First-principles data

Crystal; Symmetry; Case; Functional; Remark; Result
titanium(II) sulfide (TiS); P-6m2; -1% strain applied along the [0001] axis; DFT-PBEsol; -; "mean Fermi velocity 2.233 10⁵ m/s; energy relative to the unstrained cell 1.381 meV/atom; uniaxial stress, positive in tension -3.029 GPa"
CuIn; Pm-3m; -; DFT-PBEsol; doubtful; mean Fermi velocity 11.24 10⁵ m/s
hexagonal close-packed tin; -; at 3 GPa; DFT-PBE; doubtful; mean Fermi velocity 12.84 10⁵ m/s
AuAgAl; R3m; -; DFT-PBEsol; doubtful; mean Fermi velocity 9.567 10⁵ m/s
MnFeCo2; P2/m; [100] axis strained by +3%, remaining dimensions unchanged; DFT-PBE; -; "mean Fermi velocity 2.780 10⁵ m/s; spin polarisation near the Fermi level -11.93 %; largest spin moment on one atom 2.784 μB; energy relative to the unstrained cell 8.677 meV/atom; uniaxial stress, positive in tension 7.541 GPa"
CsCl-type TiRh; -; -; optB88-vdW; doubtful; mean Fermi velocity 2.954 10⁵ m/s
TiTaRu2; Fm-3m; -; revPBE; -; mean Fermi velocity 3.337 10⁵ m/s
V2MoRu; Fm-3m; at 3 GPa; WC; doubtful; mean Fermi velocity 3.116 10⁵ m/s